DFT results

- SnPtTe (210) (P213), Sn termination above Pt, from the bulk band edges: HSE06 IP 4.7 eV
- Ca6NbO8 (Fm-3m), (100) surface, ending in O over Ca4O2, from the bulk band edges: HSE06 IP 2.0 eV
- GaTi2V2Se8 (Imm2), (011) surface, ending in Ti over 3 Se, from the bulk band edges: HSE06 IP 5.1 eV
- Cu(O2)F3 (P2/m), (10-2) surface, ending in half a plane of Cu over OF, from the bulk band edges: HSE06 IP 9.0 eV
- BiCu2O4 (I41/a), (211) surface, ending in O over BiO, from the bulk band edges: HSE06 IP 6.5 eV
- Cu2Al2Te3Se (C2), (001) surface, ending in Cu over Te, from the bulk band edges: r²SCAN+rVV10 IP 4.9 eV
- Na2Si2O5 (P21/c), (110) surface, ending in O over Na2O3, from the bulk band edges: HSE06 IP 8.0 eV
- CaMn4Si5O15 (P-1), (01-1) surface, ending in half a plane of O over Mn (out of MnO), O (out of MnO), half a plane of O and Si, from the bulk band edges: r²SCAN+U IP 5.9 eV
- C9H9ClCuN5 (100) (P-1), H (out of CNH) termination above C (out of CH), 2 H (out of C2H3), C2H (out of C2H3), H (out of CH), C, CN (out of CNH) and N, from the bulk band edges: HSE06 IP 5.7 eV
- chiolite (Al3Na5F14), (101) facet, F termination above F, F, Na, NaAl, Na, F, F, F, F, F and F, from the bulk band edges: HSE06 IP 10.5 eV
- pinchite (Hg5O4Cl2), (010) facet, half a plane of Hg termination above Cl, from the bulk band edges: HSE06 IP 7.2 eV
- C12H12BN8Tl (100) (P-1), Tl termination above H, from the bulk band edges: r²SCAN+rVV10 IP 5.4 eV